Computed values

[r²SCAN] Pd2Al3 in No. 164, freestanding nanowire (growth direction [0001], diameter 1.25 nm), 40 atoms per repeat, as Al24Pd16: share of the bulk's bonds lost in the ideal cut (bonds of up to 3.08 Å) = 20 %, share of undercoordinated atoms in the ideal cut = 60 %